First-principles data

VASP (PBEsol, Makov-Payne) run on La–vacancy pair in polar HfO2 (four-coordinated vacancy site, Δμ(O) = −4.15 eV) (remark: Fermi level 2 eV below the conduction edge) finished: formation energy = 1.97 eV